DFT results

Task: estimate the r2SCAN+rVV10 on r2SCAN geometries result for the recoil ejection of Br from the surface of surface obtained by adding 4.7 HBr units per nm² to clean Ge(100) with p(2×2) dimer buckling (kick along the outward normal to the Br atom, which has 1 Br-Ge bond to the surface and is outermost, 1.28 nm² cell at 0 K) (remark: the same calculation in r2SCAN missed its lab check on differences between elements' cohesive energies).
Answer: energy cost of removing a neutral bromine atom with all atomic positions fixed 3.44 eV

Q: What does r2SCAN meta-GGA give for the recoil ejection of H from the surface of H-saturated Si(111) (one H per surface Si) after addition of 10.4 H/nm² (kick along the outward normal to the H atom, which has 1 H-Si bond to the surface and is outermost, 1.15 nm² cell at 0 K) (remark: this method missed its lab check on differences between elements' cohesive energies)?
A: The energy cost of removing a neutral hydrogen atom with all atomic positions fixed is 3.66 eV.

Task: estimate the HSE06 on r2SCAN geometries result for the recoil ejection of Cl from the surface of initially bare monoclinic HfO2(-111), then modified (added HCl: 0.8 per nm²) (kick along the outward normal to the Cl atom, which has 3 Cl-Hf bonds to the surface and is outermost, 1.31 nm² cell at 0 K) (remark: not checked against measurements).
Answer: energy cost of removing a neutral chlorine atom with all atomic positions fixed 5.41 eV

Q: What does r2SCAN meta-GGA give for the recoil ejection of AlBr2 from the surface of initially bare Al(111), then modified (added Br: 4.8 per nm²) (kick along the outward normal to the group AlBr2 as a whole, which has 1 Al-Al and 1 Al-Br bonds to the surface and whose Al lies 0.98 Å below the highest atom, 0.83 nm² cell at 0 K) (remark: this method missed its lab check on differences between elements' cohesive energies)?
A: The unrelaxed removal energy of neutral AlBr2 (all atoms fixed) is 2.51 eV.

Task: estimate the PBEsol on r2SCAN geometries result for the recoil ejection of F from the surface of fluorinated bixbyite In2O3(111), with 3.4 bridging F per nm² (kick along the outward normal to the F atom, which has 2 F-In bonds to the surface and is outermost, 1.78 nm² cell at 0 K) (remark: not checked against measurements).
Answer: energy cost of removing a neutral fluorine atom with all atomic positions fixed 5.03 eV

Task: estimate the RPBE on r2SCAN geometries result for the recoil ejection of MoF from the surface of pristine Mo(100) after an uptake of 7.6 F atoms nm⁻² (kick along the outward normal to the group MoF as a whole with ligands that it shared with its neighbours, which has 9 Mo-Mo, 1 Mo-F and 1 F-Mo bonds to the surface and whose Mo lies 1.52 Å below the highest atom, 0.79 nm² cell at 0 K) (remark: the same calculation in r2SCAN missed its lab check on differences between elements' cohesive energies).
Answer: unrelaxed removal energy of neutral MoF (all atoms fixed) 6.94 eV

Q: What does r2SCAN meta-GGA give for the recoil ejection of GaCl from the surface of rearranged form of amorphous InGaZnO4 with OH, then modified (added HCl: 1.7 per nm²) (kick along the outward normal to the group GaCl as a whole, which has 3 Ga-O bonds to the surface and whose Ga lies 1.71 Å below the highest atom, 1.16 nm² cell at 0 K) (remark: not checked against measurements; a learned potential made the glass)?
A: The unrelaxed removal energy of neutral GaCl (all atoms fixed) is 8.54 eV.

Task: estimate the PBEsol on r2SCAN geometries result for the recoil ejection of MoO from the surface of O-substituted monolayer MoS2 (8.6 O per nm² on S sites) (kick along the outward normal to the group MoO as a whole with ligands that it shared with its neighbours, which has 3 Mo-S, 2 Mo-O and 2 O-Mo bonds to the surface and whose Mo lies 1.63 Å below the highest atom, 1.40 nm² cell at 0 K) (remark: not checked against measurements).
Answer: unrelaxed removal energy of neutral MoO (all atoms fixed) 15.59 eV

Task: estimate the HSE06 on r2SCAN geometries result for the recoil ejection of SiHO from the surface of Si0.5Ge0.5(100)-(2×1) with one H per dimer atom plus 1.6 additional O per nm² (kick along the outward normal to the group SiHO as a whole with ligands that it shared with its neighbours, which has 2 Si-Ge and 1 O-Si bonds to the surface and whose Si lies 1.36 Å below the highest atom, 1.22 nm² cell at 0 K) (remark: not checked against measurements).
Answer: unrelaxed removal energy of neutral SiHO (all atoms fixed) 7.62 eV